Computed values

Calculations on an atomically thin sheet of ZnSbI (Cmcm) (2L) with HSE12+SOC yield a computed smallest direct gap of 1.513 eV.
With r2SCAN+SOC, we obtain for a (110)-oriented Pt4V surface (I4/m) (slab thickness = 8.7 Å) a density of states within about 0.2 eV of the Fermi level of 1.098 states/eV per atom.
Calculations on a Co_Li^{0} center in CoLiNa2H6 (P-3m1) (supercell size: 60 atoms) with DD-r2SCANH yield a computed widest gap near the Fermi level of 3.992 eV, a computed gap between filled and empty levels of 3.992 eV, a net spin moment of the cell of 2 μB and a largest spin moment on one atom of 1.875 μB.
With HISS, we obtain for ordered HfPt6Al0.5Ga0.5 (I4/mmm) a volume of 15.2 Å³ per atom.
With LAK, we obtain for an As_P^{0} center (site 5 of 6) in ordered Ga0.5Al0.5P0.75As0.25 (P1) (32-atom supercell, referenced to the pure elements) (remark: doubtful: it includes the strain energy of another functional's geometry) a defect formation energy of 0.41 eV.
Calculations on a (100)-oriented GaNbZr surface (P4/nmm) (slab thickness = 5.7 Å) with r2SCAN+D3(BJ)-ATM yield a computed band gap of 0.00 eV.
With rVV10, we obtain for HfZrS2Te2 (P2/m) a lowest optical phonon at the zone centre (negative if imaginary) of 34.42 cm⁻¹.
With r²SCAN, we obtain for a Rh_Sn center in kesterite-type CZTS (1-in-4 replacement) a substitution energy of 1.16 eV.
With MACE-MPA-0 (machine-learned potential), we obtain for Ti6C3O2 (C2/m) a volume of 11.0 Å³ per atom.
Calculations on a V_Pb^{0} center (site 3 of 4) in Pb7Se6Te (R-3m) (42-atom supercell, referenced to the pure elements) with SevenNet-l3i5 (machine-learned potential) yield a defect formation energy of 1.19 eV.
Calculations on Be substituting for Al (next to 1 As and 3 P) in In2Al3P2As3 (Cm) (1 in 15) with PET-OMat-S (machine-learned potential) yield a substitution energy of 0.88 eV.
With r²SCAN, we obtain for Zr substituting for Ti in calcite-type TiBO3 (R-3c) (1 in 8) a lattice constant a of 4.704 Å, a lattice constant c of 15.07 Å, a mean distance from the doped site to its 6 nearest neighbours of 2.101 Å and a change in volume per atom of 3.056 %.
With MACE-MPA-0 (machine-learned potential), we obtain for Ba4Cu3AuAs4 (Imm2) a bulk modulus of 48 GPa.
Calculations on an In_Al^{0} center (site 3 of 3) in Al5In (P4/mmm) (indium-rich, 54 atoms/cell) with PBEsol yield a defect formation energy of 0.40 eV.
Calculations on a (11-20)-oriented ordered LiBa0.5Ca0.5P surface (P-3m1) (slab thickness = 6.6 Å) with HSE06 yield a computed band gap of 1.46 eV.
Calculations on SnNb6S8 (P-3) with HSE06 yield a density of states within about 0.4 eV of the Fermi level of 0.160 states/eV per atom.
With r²SCAN, we obtain for Pd2Pt5Mg (I4/mmm) a volume of 15.1 Å³ per atom.
With r2SCAN+SOC, we obtain for a Ti_Nb center in Nb3S4 (P63/m) (1-in-12 replacement) (remark: doubtful: it includes the strain energy of another functional's geometry) a substitution energy of -0.70 eV.
Calculations on a V_Zn^{0} center in ordered Hg0.5Zn0.5Se (Pmn21) (supercell size: 32 atoms) with HSE06 yield a computed widest gap near the Fermi level of 1.018 eV and a computed gap between filled and empty levels of 0.000 eV.
With r²SCAN, we obtain for Zn substituting for Al (next to 3 Al, 8 Ru and 3 Ti) in Ti2Ru4PtAl3 (Cm) (1 in 9) a substitution energy of 1.79 eV.
With PET-MAD-S 1.6 (machine-learned potential), we obtain for an Ag_Zn^{0} center (next to 4 Ag and 8 Zn) in Zn3Ag4 (I4/mmm) (zinc-rich, 35 atoms/cell) (remark: doubtful: it relaxed to a cell whose proportions differ from the given one's by over 8%) a defect formation energy of 0.02 eV.
With r²SCAN, we obtain for a Ge_Ga center in GaCu4Y5 (P4/mmm) (1-in-4 replacement) a density of states within about 0.4 eV of the Fermi level of 0.643 states/eV per atom.
With r2SCAN+D3(BJ), we obtain for a F_i^{0} center in OsRb2F2Cl4 (C2/m) (36-atom supercell, referenced to the pure elements) a defect formation energy of -0.54 eV.
Calculations on a S_Ge^{0} center in Sc6Ge2PS3 (C2/m) (36-atom supercell, referenced to the pure elements) with r²SCAN (remark: doubtful) yield a defect formation energy of -2.59 eV.